DFT results

formula, symmetry, case, functional, "energy gap E_g of the band structure used, at the HSE06+SOC level [eV]"
NaAgIn2Se4, "R-3m, no. 166", "temperature: 600, bands: hse06, carriers: holes, doping: 19", r2SCAN's bands fitted to HSE06's (with spin-orbit coupling), 0.67